Simulation summary

With r2SCAN, we obtain for cementite-type Pd₃P an ω_p of 3.75 eV, an rms band velocity at the Fermi level of 4.93 ×10⁵ m/s, a resistivity–mean free path product (ρλ) of 18.2 ×10⁻¹⁶ Ω m², a plasma frequency along the direction where it is lowest of 3.57 eV, a maximum plasma frequency of 3.99 eV and a figure of merit ρλ along the optimal transport axis of 16.8 ×10⁻¹⁶ Ω m².